Computed values

## Na5Gd4Si4O16F (#82)
DFT (r2SCAN) results
electrons per atom (filled shells, O 2p): 5.1
band centre from the valence band top (filled shells, O 2p): -1.95 eV
electrons per atom (filled shells, F 2p): 5.6
band centre from the valence band top (filled shells, F 2p): -3.26 eV